Q: What does r2SCAN+rVV10 give for Li2InBS3 (Pnma)?
A: The net spin moment is 0.0 μB per atom.

Task: estimate the r2SCAN+rVV10 result for Ca3MgTe4 (I4/mmm, tetragonal).
Answer: net spin moment 0.0 μB per atom

Task: estimate the r2SCAN result for N2Sb2Sc3 (P-3m1, trigonal).
Answer: net spin moment 0.0 μB per atom

Q: What does HSE06 give for Ba2Cr2O13Ti4 (C2/m, monoclinic)?
A: The net spin moment is 0.0 μB per atom.

Task: estimate the r2SCAN+rVV10 result for RbAlTe2 (I4/mcm).
Answer: net spin moment 0.0 μB per atom

Q: What does r2SCAN give for La3O3(O2)2 (C2/m)?
A: The net spin moment is 0.0 μB per atom.

Q: What does r2SCAN give for ZrTiN2 (P63/mmc)?
A: The net spin moment is 0.0 μB per atom.

Q: What does r2SCAN give for HO3PSn (R3, rhombohedral)?
A: The net spin moment is 0.0 μB per atom.